Relaxed structures from a DFT study of Mg substituting for Ru at the coincidence interface of RuAl(110) with O-terminated α-quartz SiO2(0001)

They can include metastable forms and reference structures, such as a clean host or a free molecule. Learned potentials proposed many of the starting structures, and made any amorphous part.

A periodic cell (Al66MgO72Ru65Si30), relaxed in r2SCAN with the first 38 atoms held:
234
Lattice="0 8.4365 0 -14.9137 0 0 -0.4803 -0.4658 24.4985" pbc="T T T"
Si -7.204 1.386 21.048
Si -12.244 1.448 21.085
Si -4.684 5.603 21.059
Si -9.737 5.685 21.062
Si -2.287 1.564 21.209
Si -14.626 5.866 21.15
O -5.94 1.934 21.897
O -3.353 5.96 21.913
O -13.342 0.714 22.037
O -10.944 1.733 22.004
O -10.786 4.905 22.041
O -5.75 5.009 22.131
O -13.321 6.007 22.081
O -8.534 6.11 22.073
O -8.107 0.61 22.187
O -1.005 1.626 22.215
O -3.445 1.168 22.319
O -0.766 5.387 22.341
Al -2.356 5.418 23.339
Al -5.171 1.172 23.378
Al -14.395 1.254 23.397
Ru -10.044 3.383 23.498
Ru -6.549 3.363 23.513
Al -11.093 0.989 23.643
Al -8.234 5.227 23.639
Al -11.251 5.661 23.627
Ru -9.485 7.542 23.556
Ru -12.856 7.611 23.581
Ru -3.693 7.573 23.608
Al -8.305 1.555 23.715
Ru -0.801 3.388 23.709
Al -14.129 5.356 23.68
Ru -6.838 7.683 23.672
Al -2.236 1.227 23.808
Ru -3.743 3.349 23.796
Al -5.337 5.646 23.759
Ru -0.823 7.485 23.801
Ru -12.723 3.238 23.884
Ru -6.241 1.718 1.102
Ru -12.243 1.819 1.056
Ru -3.239 5.914 1.111
Ru -9.242 5.96 1.144
Ru -0.338 6.014 1.146
Ru -9.262 1.728 1.185
Ru -0.238 1.704 1.196
Ru -3.334 1.764 1.185
Al -7.767 3.843 1.162
Al -4.841 3.871 1.24
Ru -12.212 5.931 1.182
Ru -6.303 5.967 1.18
Al -10.738 8.051 1.159
Al -4.756 8.057 1.196
Al -1.736 3.823 1.289
Al -13.812 3.9 1.319
Al -10.634 3.878 1.312
Al -13.642 8.064 1.261
Al -7.78 8.069 1.257
Al -1.858 8.109 1.272
Al -13.681 1.73 3.33
Al -10.745 1.743 3.322
Al -7.738 1.721 3.296
Al -4.807 1.746 3.303
Al -1.78 1.734 3.297
Ru -12.224 3.843 3.336
Ru -9.216 3.829 3.34
Ru -3.285 3.841 3.302
Ru -6.285 3.858 3.281
Al -10.714 5.94 3.333
Al -13.708 5.96 3.322
Al -7.788 5.968 3.322
Al -4.753 5.952 3.272
Al -1.794 5.96 3.309
Ru -12.194 8.056 3.316
Ru -9.262 8.066 3.313
Ru -6.258 8.056 3.311
Ru -3.298 8.072 3.301
Ru -0.282 8.064 3.296
Ru -0.294 3.845 3.365
Ru -6.256 1.746 5.421
Ru -0.281 1.742 5.429
Ru -3.281 1.752 5.394
Al -13.669 3.847 5.444
Al -10.775 3.83 5.411
Al -7.699 3.845 5.403
Al -4.78 3.862 5.37
Al -1.809 3.854 5.417
Ru -6.255 5.97 5.408
Ru -3.276 5.972 5.4
Ru -0.296 5.959 5.42
Al -13.739 8.054 5.394
Al -10.682 8.052 5.433
Al -7.782 8.066 5.41
Al -4.752 8.08 5.402
Al -1.767 8.079 5.372
Ru -12.22 1.693 5.482
Ru -9.243 1.745 5.474
Ru -9.239 5.915 5.502
Ru -12.205 5.967 5.488
Al -7.707 1.721 7.534
Al -4.738 1.779 7.542
Al -1.8 1.772 7.489
Ru -9.224 3.791 7.52
Ru -3.327 3.883 7.485
Ru -0.29 3.854 7.492
Al -13.753 5.923 7.521
Al -7.724 6.011 7.533
Al -4.746 6 7.496
Al -1.771 5.98 7.53
Ru -6.244 8.101 7.47
Ru -3.196 8.098 7.469
Al -10.755 1.712 7.595
Al -13.709 1.768 7.56
Ru -6.27 3.874 7.561
Al -10.696 5.925 7.624
Ru -12.231 8.024 7.578
Ru -0.249 8.082 7.569
Ru -12.152 3.821 7.693
Ru -9.293 8.054 7.698
Al -1.826 3.948 9.434
Al -4.697 8.225 9.395
Al -13.917 3.876 9.598
Ru -7.888 4.054 9.566
Al -7.525 8.161 9.556
Ru -9.197 1.69 9.715
Ru -0.347 1.755 9.671
Ru -6.246 1.857 9.746
Al -4.73 3.881 9.654
Ru -12.328 5.904 9.667
Ru -6.188 6.023 9.671
Ru -3.285 6.039 9.688
Ru -13.602 8.095 9.672
Ru -10.995 8.145 9.715
Al -1.766 8.072 9.659
Ru -3.174 1.796 9.78
Ru -10.442 3.96 9.753
Ru -0.293 5.992 9.772
Ru -12.263 1.831 9.892
Ru -9.138 6.232 9.989
Ru -12.262 3.661 11.481
Al -4.688 6.685 11.49
Al -7.663 2.661 11.569
Al -10.901 5.854 11.62
Al -4.749 1.488 11.712
Al -1.532 2.549 11.704
Al -1.935 5.65 11.713
Al -14.066 1.154 11.791
Al -7.394 5.713 11.757
Al -10.495 1.915 11.906
Al -13.67 6.312 11.876
Mg -8.781 8.108 12.001
O -2.313 3.959 12.64
O -5.009 8.146 12.624
O -7.336 4.244 12.812
O -14.491 8.028 12.774
O -8.992 2.5 12.94
O -13.557 4.718 12.873
O -11.877 6.687 12.938
O -10.348 0.378 12.96
O -14.92 2.405 12.979
O -4.5 2.474 13.137
O -1.825 6.645 13.138
O -7.361 7.038 13.069
Si -3.499 3.552 13.743
Si -0.848 7.701 13.808
Si -6.141 7.851 13.793
Si -14.091 3.546 13.863
Si -8.409 3.677 13.908
Si -11.227 7.827 13.899
O -1.717 0.561 14.296
O -4.301 4.87 14.263
O -6.844 0.753 14.358
O -9.541 4.715 14.384
O -12.362 0.243 14.652
O -12.938 2.797 14.762
O -15.037 4.362 14.89
O -2.724 2.917 15.011
O -10.221 7.141 14.986
O -5.371 7.105 14.998
O -15.066 7.065 15.122
O -7.616 3.103 15.183
Si -2.144 1.517 15.544
Si -12.363 1.542 15.62
Si -9.677 5.764 15.635
Si -4.643 5.772 15.572
Si -7.127 1.646 15.688
Si -14.732 5.657 15.814
O -10.845 1.782 16.15
O -13.177 5.712 16.235
O -8.212 5.921 16.288
O -0.833 1.855 16.407
O -3.266 6.067 16.371
O -3.267 0.847 16.504
O -5.762 1.777 16.513
O -8.326 1.021 16.568
O -5.705 5.101 16.596
O -10.69 5.194 16.754
O -13.28 1.19 16.897
O -0.737 5.494 17.115
Si -9.76 1.31 17.276
Si -4.574 1.148 17.41
Si -12.143 5.421 17.436
Si -7.11 5.384 17.36
Si -14.739 1.372 17.557
Si -2.272 5.599 17.566
O -5.04 -0.257 18.039
O -10.179 -0.073 18.003
O -7.556 4.007 18.074
O -2.682 4.135 18.09
O -0.363 -0.014 18.18
O -12.607 4.096 18.231
O -9.649 2.49 18.372
O -6.977 6.524 18.495
O -12.107 6.664 18.465
O -4.292 2.177 18.621
O -14.661 2.495 18.713
O -2.284 6.674 18.776
Si -8.624 3.457 19.169
Si -6.027 7.622 19.193
Si -11.125 7.743 19.167
Si -3.537 3.443 19.259
Si -13.632 3.556 19.364
Si -1.263 7.781 19.356
O -6.89 0.39 19.814
O -11.985 0.511 19.795
O -9.378 4.715 19.819
O -4.551 4.532 19.853
O -14.497 4.763 19.989
O -2.181 0.459 20.061
O -7.932 2.65 20.366
O -10.295 7.035 20.351
O -5.182 6.981 20.39
O -2.584 2.969 20.486
O -15.172 7.211 20.477
O -12.812 2.863 20.553

A periodic cell (Al66MgO72Ru65Si30), relaxed in r2SCAN with the first 38 atoms held:
234
Lattice="0 8.4365 0 -14.9137 0 0 -0.4803 -0.4658 24.4985" pbc="T T T"
Si -7.204 1.386 21.048
Si -12.244 1.448 21.085
Si -4.684 5.603 21.059
Si -9.737 5.685 21.062
Si -2.287 1.564 21.209
Si -14.626 5.866 21.15
O -5.94 1.934 21.897
O -3.353 5.96 21.913
O -13.342 0.714 22.037
O -10.944 1.733 22.004
O -10.786 4.905 22.041
O -5.75 5.009 22.131
O -13.321 6.007 22.081
O -8.534 6.11 22.073
O -8.107 0.61 22.187
O -1.005 1.626 22.215
O -3.445 1.168 22.319
O -0.766 5.387 22.341
Al -2.356 5.418 23.339
Al -5.171 1.172 23.378
Al -14.395 1.254 23.397
Ru -10.044 3.383 23.498
Ru -6.549 3.363 23.513
Al -11.093 0.989 23.643
Al -8.234 5.227 23.639
Al -11.251 5.661 23.627
Ru -9.485 7.542 23.556
Ru -12.856 7.611 23.581
Ru -3.693 7.573 23.608
Al -8.305 1.555 23.715
Ru -0.801 3.388 23.709
Al -14.129 5.356 23.68
Ru -6.838 7.683 23.672
Al -2.236 1.227 23.808
Ru -3.743 3.349 23.796
Al -5.337 5.646 23.759
Ru -0.823 7.485 23.801
Ru -12.723 3.238 23.884
Ru -6.242 1.722 1.103
Ru -12.247 1.82 1.056
Ru -3.239 5.914 1.11
Ru -9.246 5.962 1.139
Ru -0.343 6.014 1.143
Ru -9.265 1.731 1.183
Ru -0.241 1.705 1.198
Ru -3.335 1.767 1.185
Al -7.769 3.846 1.159
Al -4.843 3.873 1.242
Ru -12.218 5.93 1.179
Ru -6.303 5.97 1.177
Al -10.743 8.054 1.159
Al -4.756 8.06 1.195
Al -1.736 3.824 1.29
Al -13.817 3.899 1.323
Al -10.639 3.879 1.312
Al -13.649 8.065 1.259
Al -7.779 8.073 1.253
Al -1.862 8.111 1.273
Al -13.688 1.734 3.335
Al -10.76 1.747 3.32
Al -7.738 1.729 3.293
Al -1.782 1.736 3.302
Al -4.809 1.752 3.306
Ru -12.232 3.848 3.341
Ru -9.222 3.834 3.337
Ru -3.284 3.843 3.3
Ru -6.292 3.865 3.282
Al -13.727 5.963 3.315
Al -10.727 5.951 3.314
Al -7.788 5.976 3.303
Al -4.748 5.956 3.265
Al -1.795 5.964 3.308
Ru -12.209 8.062 3.308
Ru -9.263 8.079 3.302
Ru -6.257 8.064 3.309
Ru -3.301 8.077 3.306
Ru -0.293 8.067 3.298
Ru -0.3 3.845 3.373
Ru -0.283 1.743 5.443
Ru -6.264 1.758 5.424
Ru -3.283 1.751 5.397
Al -10.785 3.84 5.419
Al -7.721 3.859 5.409
Al -4.77 3.864 5.36
Al -1.816 3.853 5.43
Ru -9.252 5.938 5.446
Ru -6.25 5.972 5.386
Ru -3.271 5.976 5.4
Ru -0.311 5.957 5.431
Al -13.761 8.054 5.391
Al -10.701 8.062 5.4
Al -7.777 8.082 5.394
Al -4.757 8.086 5.412
Al -1.773 8.082 5.383
Ru -12.232 1.697 5.494
Ru -9.255 1.766 5.472
Al -13.679 3.844 5.462
Ru -12.231 5.962 5.462
Al -7.723 6.016 7.445
Al -7.733 1.734 7.531
Al -4.732 1.767 7.539
Al -1.806 1.773 7.489
Ru -9.261 3.835 7.548
Ru -6.25 3.863 7.528
Ru -3.342 3.888 7.5
Ru -0.303 3.85 7.513
Al -13.775 5.915 7.522
Al -10.737 5.944 7.533
Al -4.743 6.015 7.468
Ru -12.265 8.015 7.526
Ru -6.255 8.114 7.48
Ru -3.204 8.094 7.492
Al -10.79 1.719 7.611
Al -13.706 1.771 7.604
Al -1.791 5.978 7.566
Ru -9.308 8.077 7.615
Ru -0.261 8.078 7.597
Ru -12.157 3.829 7.721
Al -4.706 8.229 9.43
Ru -7.801 4.014 9.537
Al -1.844 3.98 9.456
Ru -9.242 1.71 9.644
Al -13.91 3.834 9.603
Ru -6.225 6.01 9.583
Ru -9.151 6.112 9.576
Al -7.536 8.177 9.605
Ru -0.378 1.739 9.692
Ru -6.237 1.847 9.721
Al -4.746 3.876 9.673
Ru -12.327 5.869 9.674
Al -1.793 8.044 9.69
Ru -13.575 8.112 9.651
Ru -10.955 8.127 9.676
Ru -3.162 1.809 9.765
Ru -10.404 3.929 9.818
Ru -3.38 6.049 9.764
Ru -0.284 5.994 9.794
Ru -12.287 1.858 10.129
Al -7.753 2.555 11.531
Al -10.768 6.172 11.521
Ru -9.081 7.843 11.484
Al -4.899 6.698 11.597
Al -4.718 1.57 11.71
Al -1.543 2.564 11.713
Al -1.97 5.667 11.727
Al -14.101 1.129 11.8
Al -10.419 1.594 11.849
Mg -12.245 3.83 11.781
Al -7.56 5.811 11.759
Al -13.661 6.37 11.904
O -4.772 -0.07 12.627
O -2.288 3.976 12.656
O -7.527 4.228 12.678
O -14.493 8.006 12.798
O -9.077 2.42 12.894
O -13.58 4.675 12.919
O -11.945 6.661 12.914
O -14.951 2.391 12.995
O -6.302 6.547 12.95
O -10.336 0.303 13.1
O -4.56 2.631 13.095
O -1.806 6.61 13.177
Si -8.461 3.582 13.847
Si -3.489 3.598 13.754
Si -5.778 7.835 13.816
Si -14.153 3.52 13.91
Si -0.834 7.661 13.85
Si -11.239 7.721 13.95
O -6.873 0.472 14.323
O -1.694 0.516 14.342
O -4.196 4.933 14.332
O -9.589 4.536 14.48
O -12.366 0.148 14.722
O -12.921 2.72 14.667
O -2.735 2.865 14.982
O -7.531 2.953 15.003
O -15.038 4.315 14.991
O -10.293 6.979 15.038
O -4.98 7.296 15.11
O -15.031 7.016 15.151
Si -12.354 1.499 15.608
Si -7.119 1.499 15.579
Si -2.13 1.499 15.56
Si -4.482 5.844 15.637
Si -9.671 5.643 15.678
Si -14.669 5.63 15.871
O -10.843 1.776 16.135
O -13.093 5.662 16.215
O -8.174 5.857 16.244
O -5.753 1.654 16.411
O -0.813 1.871 16.402
O -3.101 6.035 16.444
O -8.335 0.977 16.501
O -3.22 0.849 16.56
O -5.633 5.213 16.594
O -13.273 1.23 16.903
O -10.627 5.114 16.867
Si -9.738 1.309 17.246
O -0.601 5.484 17.224
Si -7.06 5.407 17.345
Si -4.576 1.135 17.39
Si -12.103 5.396 17.467
Si -14.734 1.381 17.562
Si -2.15 5.557 17.652
O -10.166 -0.054 18.009
O -4.998 -0.252 18.082
O -7.484 4.031 18.082
O -2.593 4.092 18.133
O -0.356 -0.013 18.174
O -9.579 2.506 18.317
O -12.616 4.093 18.265
O -6.986 6.565 18.467
O -12.096 6.672 18.456
O -4.354 2.233 18.56
O -14.671 2.486 18.735
O -2.216 6.628 18.858
Si -3.549 3.441 19.248
Si -8.581 3.473 19.151
Si -6.024 7.63 19.199
Si -11.116 7.752 19.163
Si -13.647 3.552 19.384
Si -1.226 7.789 19.377
O -6.893 0.398 19.81
O -11.982 0.518 19.791
O -4.539 4.562 19.827
O -9.355 4.717 19.817
O -14.521 4.757 19.998
O -2.164 0.464 20.057
O -10.296 7.034 20.349
O -7.922 2.654 20.36
O -5.208 6.98 20.41
O -2.632 2.956 20.496
O -15.121 7.241 20.496
O -12.824 2.865 20.575

A periodic cell (Al66MgO72Ru65Si30), relaxed in r2SCAN with the first 38 atoms held:
234
Lattice="0 8.4365 0 -14.9137 0 0 -0.4803 -0.4658 24.4985" pbc="T T T"
Si -7.204 1.386 21.048
Si -12.244 1.448 21.085
Si -4.684 5.603 21.059
Si -9.737 5.685 21.062
Si -2.287 1.564 21.209
Si -14.626 5.866 21.15
O -5.94 1.934 21.897
O -3.353 5.96 21.913
O -13.342 0.714 22.037
O -10.944 1.733 22.004
O -10.786 4.905 22.041
O -5.75 5.009 22.131
O -13.321 6.007 22.081
O -8.534 6.11 22.073
O -8.107 0.61 22.187
O -1.005 1.626 22.215
O -3.445 1.168 22.319
O -0.766 5.387 22.341
Al -2.356 5.418 23.339
Al -5.171 1.172 23.378
Al -14.395 1.254 23.397
Ru -10.044 3.383 23.498
Ru -6.549 3.363 23.513
Al -11.093 0.989 23.643
Al -8.234 5.227 23.639
Al -11.251 5.661 23.627
Ru -9.485 7.542 23.556
Ru -12.856 7.611 23.581
Ru -3.693 7.573 23.608
Al -8.305 1.555 23.715
Ru -0.801 3.388 23.709
Al -14.129 5.356 23.68
Ru -6.838 7.683 23.672
Al -2.236 1.227 23.808
Ru -3.743 3.349 23.796
Al -5.337 5.646 23.759
Ru -0.823 7.485 23.801
Ru -12.723 3.238 23.884
Ru -6.247 1.718 1.106
Ru -12.25 1.814 1.056
Ru -3.247 5.908 1.113
Ru -9.251 5.956 1.142
Ru -0.347 6.005 1.143
Ru -9.268 1.727 1.185
Ru -0.249 1.702 1.198
Ru -3.343 1.759 1.187
Al -7.776 3.841 1.167
Al -4.847 3.865 1.245
Ru -12.222 5.926 1.182
Ru -6.306 5.962 1.181
Al -10.746 8.049 1.159
Al -4.763 8.053 1.198
Al -1.75 3.817 1.3
Al -13.815 3.892 1.331
Al -10.646 3.873 1.317
Al -13.658 8.059 1.261
Al -7.783 8.065 1.257
Al -1.867 8.103 1.277
Al -13.696 1.725 3.322
Al -10.767 1.735 3.315
Al -7.742 1.715 3.288
Al -4.828 1.735 3.311
Al -1.803 1.723 3.298
Ru -3.313 3.829 3.323
Ru -6.298 3.85 3.297
Al -10.728 5.939 3.322
Al -4.766 5.942 3.272
Al -1.807 5.948 3.306
Al -13.738 5.95 3.317
Al -7.801 5.959 3.303
Ru -12.216 8.048 3.31
Ru -6.269 8.046 3.319
Ru -9.273 8.065 3.305
Ru -3.318 8.06 3.313
Ru -0.305 8.055 3.305
Ru -12.229 3.841 3.361
Ru -9.235 3.819 3.355
Ru -0.311 3.832 3.375
Ru -6.29 1.721 5.434
Ru -3.317 1.732 5.402
Ru -0.302 1.722 5.419
Al -7.731 3.838 5.42
Al -4.837 3.839 5.435
Al -1.834 3.829 5.43
Ru -3.292 5.944 5.4
Ru -0.328 5.939 5.433
Ru -6.282 5.956 5.39
Al -13.769 8.038 5.396
Al -10.718 8.048 5.403
Al -7.796 8.054 5.411
Al -4.781 8.059 5.428
Al -1.799 8.061 5.395
Ru -12.243 1.694 5.471
Ru -9.253 1.732 5.454
Al -13.698 3.832 5.465
Al -10.749 3.825 5.492
Ru -12.236 5.949 5.467
Ru -9.259 5.927 5.461
Al -4.773 5.955 7.441
Al -10.776 1.738 7.549
Al -1.824 1.732 7.455
Ru -3.352 3.843 7.51
Ru -0.332 3.829 7.509
Al -13.783 5.905 7.518
Al -10.76 5.901 7.547
Al -7.749 5.979 7.517
Ru -12.284 8.041 7.531
Ru -6.298 8.065 7.497
Ru -3.241 8.059 7.503
Al -13.761 1.742 7.562
Al -7.751 1.692 7.56
Al -4.783 1.742 7.557
Ru -9.169 3.826 7.599
Ru -6.351 3.837 7.609
Al -1.819 5.951 7.568
Ru -0.283 8.047 7.59
Ru -9.354 8.056 7.614
Ru -12.22 3.807 7.703
Al -4.74 8.185 9.443
Al -1.873 3.948 9.459
Ru -9.297 1.689 9.64
Al -13.969 3.8 9.616
Ru -9.258 5.918 9.61
Ru -6.159 5.998 9.609
Al -7.668 8.003 9.617
Ru -0.426 1.695 9.674
Al -4.742 3.769 9.658
Ru -12.358 5.817 9.687
Ru -13.601 7.998 9.674
Ru -10.994 8.018 9.675
Al -1.808 7.975 9.68
Ru -12.331 1.743 9.845
Ru -6.268 1.695 9.783
Ru -3.142 1.753 9.763
Ru -10.412 3.807 9.82
Ru -0.314 5.935 9.795
Ru -3.422 5.999 9.77
Mg -7.611 3.857 10.314
Ru -12.244 3.586 11.445
Ru -9.385 7.879 11.506
Al -4.882 6.698 11.647
Al -7.806 1.37 11.659
Al -4.686 1.558 11.723
Al -1.496 2.574 11.736
Al -1.963 5.649 11.729
Al -10.857 5.875 11.653
Al -14.11 1.069 11.769
Al -7.614 6.171 11.759
Al -13.641 6.235 11.936
Al -10.494 1.852 11.976
O -7.676 4.511 12.451
O -4.653 -0.074 12.665
O -2.271 3.977 12.661
O -14.501 8.001 12.805
O -8.88 2.325 12.892
O -13.555 4.596 12.865
O -14.949 2.346 12.969
O -12.021 6.614 12.957
O -6.299 6.653 12.981
O -10.545 0.399 13.065
O -4.526 2.631 13.095
O -1.837 6.636 13.151
Si -8.319 3.659 13.649
Si -3.471 3.605 13.765
Si -0.844 7.659 13.844
Si -5.699 7.899 13.848
Si -14.091 3.45 13.875
Si -11.289 7.701 13.94
O -6.78 0.577 14.288
O -4.188 4.948 14.323
O -1.697 0.514 14.356
O -9.505 4.479 14.403
O -12.948 2.634 14.711
O -12.383 0.046 14.835
O -7.302 3.103 14.799
O -14.991 4.287 14.926
O -10.222 6.954 14.916
O -2.716 2.879 14.996
O -15.059 6.977 15.135
O -4.952 7.318 15.146
Si -7.039 1.666 15.501
Si -12.358 1.441 15.65
Si -2.11 1.508 15.571
Si -9.634 5.601 15.578
Si -4.465 5.849 15.643
Si -14.659 5.59 15.833
O -10.846 1.761 16.135
O -13.089 5.654 16.192
O -8.161 5.847 16.205
O -8.299 1.189 16.397
O -5.702 1.742 16.392
O -0.782 1.869 16.399
O -3.078 6.024 16.44
O -3.199 0.87 16.582
O -5.616 5.222 16.596
O -10.618 5.093 16.758
O -13.248 1.207 16.97
Si -9.695 1.367 17.215
O -0.588 5.425 17.191
Si -7.058 5.417 17.322
Si -4.567 1.162 17.39
Si -12.063 5.409 17.416
Si -14.722 1.39 17.58
Si -2.125 5.535 17.642
O -10.054 -0.004 18.013
O -5.024 -0.227 18.055
O -7.468 4.044 18.074
O -2.593 4.08 18.131
O -0.36 0.006 18.197
O -9.578 2.552 18.303
O -12.576 4.137 18.273
O -6.996 6.58 18.441
O -11.999 6.713 18.369
O -4.352 2.227 18.59
O -14.66 2.521 18.727
O -2.185 6.609 18.848
Si -8.565 3.489 19.145
Si -11.048 7.784 19.131
Si -6.029 7.634 19.183
Si -3.541 3.44 19.257
Si -13.619 3.575 19.371
Si -1.228 7.788 19.386
O -6.894 0.391 19.817
O -11.942 0.522 19.788
O -4.533 4.556 19.836
O -9.339 4.724 19.821
O -14.503 4.773 19.99
O -2.181 0.451 20.067
O -7.913 2.654 20.35
O -10.278 7.036 20.337
O -5.203 6.971 20.384
O -2.616 2.96 20.5
O -15.128 7.247 20.514
O -12.818 2.865 20.566

A periodic cell (Al66MgO72Ru65Si30), relaxed in r2SCAN with the first 38 atoms held:
234
Lattice="0 8.4365 0 -14.9137 0 0 -0.4803 -0.4658 24.4985" pbc="T T T"
Si -7.204 1.386 21.048
Si -12.244 1.448 21.085
Si -4.684 5.603 21.059
Si -9.737 5.685 21.062
Si -2.287 1.564 21.209
Si -14.626 5.866 21.15
O -5.94 1.934 21.897
O -3.353 5.96 21.913
O -13.342 0.714 22.037
O -10.944 1.733 22.004
O -10.786 4.905 22.041
O -5.75 5.009 22.131
O -13.321 6.007 22.081
O -8.534 6.11 22.073
O -8.107 0.61 22.187
O -1.005 1.626 22.215
O -3.445 1.168 22.319
O -0.766 5.387 22.341
Al -2.356 5.418 23.339
Al -5.171 1.172 23.378
Al -14.395 1.254 23.397
Ru -10.044 3.383 23.498
Ru -6.549 3.363 23.513
Al -11.093 0.989 23.643
Al -8.234 5.227 23.639
Al -11.251 5.661 23.627
Ru -9.485 7.542 23.556
Ru -12.856 7.611 23.581
Ru -3.693 7.573 23.608
Al -8.305 1.555 23.715
Ru -0.801 3.388 23.709
Al -14.129 5.356 23.68
Ru -6.838 7.683 23.672
Al -2.236 1.227 23.808
Ru -3.743 3.349 23.796
Al -5.337 5.646 23.759
Ru -0.823 7.485 23.801
Ru -12.723 3.238 23.884
Ru -6.244 1.719 1.1
Ru -12.246 1.818 1.05
Ru -3.242 5.912 1.111
Ru -9.246 5.963 1.14
Ru -0.343 6.014 1.144
Ru -9.263 1.73 1.181
Ru -0.247 1.704 1.193
Ru -3.337 1.764 1.181
Al -7.769 3.845 1.163
Al -4.847 3.87 1.245
Ru -12.218 5.93 1.179
Ru -6.302 5.968 1.178
Al -10.741 8.052 1.16
Al -4.76 8.057 1.198
Al -1.74 3.823 1.291
Al -13.817 3.899 1.322
Al -10.637 3.88 1.312
Al -13.649 8.064 1.259
Al -7.78 8.069 1.258
Al -1.864 8.107 1.276
Al -13.699 1.735 3.303
Al -10.754 1.745 3.302
Al -7.738 1.723 3.283
Al -4.807 1.748 3.291
Al -1.791 1.73 3.296
Ru -12.23 3.849 3.34
Ru -9.22 3.834 3.34
Ru -3.29 3.839 3.306
Ru -6.294 3.86 3.291
Al -10.722 5.947 3.318
Al -4.757 5.948 3.272
Al -13.724 5.96 3.318
Al -7.789 5.971 3.306
Al -1.8 5.96 3.307
Ru -12.208 8.059 3.312
Ru -9.265 8.069 3.309
Ru -6.26 8.057 3.32
Ru -3.309 8.068 3.309
Ru -0.292 8.062 3.3
Ru -0.305 3.845 3.369
Ru -12.259 1.711 5.428
Ru -6.246 1.738 5.4
Ru -3.295 1.74 5.393
Ru -0.287 1.738 5.419
Ru -9.247 1.76 5.436
Al -10.767 3.845 5.427
Al -7.72 3.848 5.43
Al -1.823 3.844 5.428
Al -4.786 3.858 5.382
Ru -6.265 5.961 5.401
Ru -3.277 5.963 5.402
Ru -0.314 5.955 5.429
Al -13.753 8.049 5.405
Al -10.703 8.068 5.422
Al -7.784 8.073 5.42
Al -4.767 8.064 5.43
Al -1.781 8.075 5.38
Al -13.685 3.858 5.453
Ru -9.246 5.933 5.456
Ru -12.219 5.973 5.47
Al -10.819 1.73 7.433
Al -7.693 1.723 7.441
Al -4.742 1.743 7.54
Al -1.805 1.761 7.458
Ru -0.307 3.846 7.506
Ru -3.349 3.862 7.506
Al -13.764 5.922 7.513
Al -7.729 5.989 7.491
Al -4.755 5.989 7.463
Ru -6.272 8.091 7.523
Ru -3.208 8.078 7.495
Al -13.73 1.762 7.55
Ru -9.217 3.837 7.608
Ru -6.28 3.833 7.588
Al -10.726 5.949 7.556
Al -1.8 5.962 7.56
Ru -12.27 8.048 7.57
Ru -0.275 8.069 7.58
Ru -12.161 3.831 7.695
Ru -9.318 8.091 7.659
Al -4.692 8.198 9.431
Al -1.847 3.964 9.45
Mg -9.328 1.582 9.581
Al -13.934 3.837 9.615
Ru -6.203 5.915 9.605
Ru -9.14 6.017 9.635
Ru -0.379 1.727 9.667
Ru -7.795 3.85 9.701
Al -4.718 3.821 9.695
Ru -12.322 5.851 9.665
Ru -13.631 8.039 9.688
Al -7.503 8.02 9.701
Al -1.782 8.012 9.681
Ru -12.269 1.787 9.829
Ru -6.247 1.789 9.759
Ru -3.13 1.781 9.764
Ru -3.388 6.02 9.762
Ru -0.297 5.961 9.787
Ru -11.035 8.02 9.794
Ru -10.454 3.893 9.852
Ru -12.217 3.552 11.479
Ru -9.324 7.992 11.474
Al -7.765 1.786 11.642
Al -10.819 5.918 11.615
Al -4.866 6.723 11.606
Al -4.618 1.566 11.721
Al -1.488 2.579 11.723
Al -1.951 5.664 11.727
Al -7.587 5.963 11.739
Al -14.075 1.089 11.78
Al -13.607 6.238 11.917
Al -10.539 1.871 12.155
O -4.623 -0.032 12.667
O -2.255 3.988 12.657
O -14.468 8.015 12.809
O -8.908 2.428 12.941
O -13.524 4.609 12.87
O -7.715 4.682 12.899
O -11.956 6.625 12.943
O -6.285 6.723 12.865
O -14.926 2.362 12.962
O -4.534 2.67 13.074
O -1.805 6.647 13.147
O -10.444 0.38 13.156
Si -3.463 3.621 13.754
Si -0.817 7.673 13.842
Si -5.707 7.919 13.808
Si -14.073 3.463 13.878
Si -8.419 3.684 13.879
Si -11.264 7.69 13.977
O -6.794 0.581 14.282
O -4.177 4.961 14.318
O -1.675 0.527 14.352
O -9.684 4.357 14.639
O -12.953 2.642 14.743
O -12.379 0.052 14.829
O -14.984 4.305 14.917
O -2.721 2.878 14.984
O -7.411 3.045 14.982
O -10.238 6.917 14.966
O -15.041 6.994 15.14
O -4.991 7.309 15.115
Si -2.108 1.513 15.566
Si -7.073 1.582 15.564
Si -4.483 5.857 15.633
Si -12.363 1.438 15.666
Si -9.689 5.588 15.7
Si -14.663 5.6 15.836
O -10.849 1.739 16.157
O -13.095 5.659 16.221
O -8.18 5.826 16.235
O -8.315 1.038 16.448
O -5.724 1.676 16.429
O -0.789 1.884 16.408
O -3.105 6.047 16.445
O -3.199 0.865 16.57
O -5.628 5.217 16.586
O -10.632 5.182 16.942
O -13.263 1.19 16.978
Si -9.711 1.308 17.238
O -0.611 5.432 17.181
Si -7.059 5.405 17.334
Si -4.556 1.136 17.404
Si -12.127 5.425 17.493
Si -14.739 1.376 17.585
Si -2.147 5.541 17.636
O -10.12 -0.059 18.014
O -4.987 -0.256 18.081
O -7.464 4.033 18.094
O -2.609 4.08 18.116
O -0.388 -0.013 18.179
O -9.559 2.506 18.311
O -12.628 4.115 18.288
O -6.987 6.574 18.447
O -12.13 6.714 18.468
O -4.346 2.215 18.592
O -14.682 2.481 18.758
O -2.199 6.597 18.859
Si -8.571 3.476 19.151
Si -6.024 7.63 19.191
Si -11.102 7.765 19.156
Si -3.543 3.438 19.253
Si -13.656 3.552 19.396
Si -1.238 7.777 19.386
O -6.888 0.398 19.81
O -11.955 0.54 19.786
O -4.532 4.556 19.834
O -9.348 4.715 19.822
O -14.538 4.755 20.004
O -2.183 0.445 20.072
O -10.301 7.03 20.347
O -7.921 2.655 20.367
O -5.213 6.974 20.404
O -2.613 2.959 20.494
O -15.122 7.244 20.503
O -12.833 2.867 20.589
